When Ge2BiSbTe5 (Cm, monoclinic) (-0.75% (001) biaxial strain) is calculated with r2SCAN meta-GGA, the longest center-to-vertex distance in the Ge coordination polyhedron is 3.419 Å and the out-of-plane strain ε⊥ for the (001) orientation is 0.415 %.
We ran GGA-PBE on MnFeNi6 (P4/mmm, tetragonal) (uniaxially strained by +1.6% along [001]) and found that its cell length a is 3.539 Å, its cell length c is 7.229 Å, its crystal density is 8.489 g cm⁻³, its average nearest-neighbor distance ⟨dNN⟩ is 2.503 Å, its distance from nickel to the closest atom in its first coordination shell is 2.503 Å and its longest center-to-vertex distance in the Ni coordination polyhedron is 2.552 Å.